Calculated properties

Q: What does PBEsol give for tetragonal Al6As5Sb (P-4m2, #115)?
A: The volume is 23.9 Å³ per atom.